First-principles data

We ran r2SCAN+rVV10 on a cluster of 3 Ta atoms on Si(111) with each top Si atom bonded to one CH₃ (remark: this method missed its lab check; reactions weren't searched for, so a lower one may exist) and found that its energy of the surface-bond-breaking configuration relative to the lowest-energy intact configuration is -5.88 eV.

We ran r2SCAN+rVV10 on W3 adsorbed on single-layer 1T-HfS₂ (remark: this method missed its lab check; reactions weren't searched for, so a lower one may exist) and found that its energy of the surface-bond-breaking configuration relative to the lowest-energy intact configuration is -3.16 eV.

We ran r2SCAN+rVV10 on Ti_2 cluster on α-cristobalite SiO₂(101) with 4.9 single silanols per nm² (remark: this method missed its lab check; reactions weren't searched for, so a lower one may exist) and found that its energy of the surface-bond-breaking configuration relative to the lowest-energy intact configuration is -4.07 eV.

We ran r2SCAN+rVV10 on a cluster of 4 copper atoms on the ruthenium (0001) surface with a quarter monolayer of oxygen ordered (2×2) in hcp hollow sites (remark: the slab's magnetism may be an artefact; this method missed its lab check; reactions weren't searched for, so a lower one may exist) and found that its energy of the surface-bond-breaking configuration relative to the lowest-energy intact configuration is -0.14 eV.